Computed values

1. orthorhombic LiGaO2 (space group Pna2_1): r2SCAN net moment 0.0 μB/atom
2. WO3 (space group P-62m): r2SCAN+rVV10 net moment 0.0 μB/atom
3. tetragonal NiPdF4 (space group P-42_1m): r2SCAN net moment 0.0 μB/atom
4. KLiS (space group P4/nmm): r2SCAN net moment 0.0 μB/atom